Simulation summary

With r2SCAN ΔSCF, we obtain for an O atom (neighbours Ga at 1.86 Å (which has 5 O), Zn at 1.95 Å (4 O), In at 2.08 Å (5 O); 3.62 Å from the defect) at an O vacancy holding one H (charge -1; as H on metal; the missing O was bonded to 1 In, 2 Ga and 1 Zn; nearest metals Zn at 1.8 Å, In at 2.2 Å, Ga at 2.4 Å, Ga at 3.1 Å and Zn at 3.4 Å) in amorphous phase of In-Ga-Zn-O with 1:2:1 cation stoichiometry (remark: not checked against measurements; a learned potential made the glass; it may ionize in a larger cell; metals trap two of the electrons, and in HSE06 such forms are almost never as stable as charge +1; without the cell's charged background, about 0.2 eV higher per unit of positive charge) an O 1s core-level binding energy shift relative to the O average in the defect-free film of -0.77 eV.